Calculated properties

Within PBEsol, monoclinic BaSeO3 (barium selenite) in P2_1/m is found to have a static dielectric constant of 10.6.
rhombohedral Ta2NbN3 in R32 ((10-10) biaxial strain, ε = +0.8%) was studied in r²SCAN, where its lowest optical phonon at the zone centre (negative if imaginary) equals 215.0 cm⁻¹.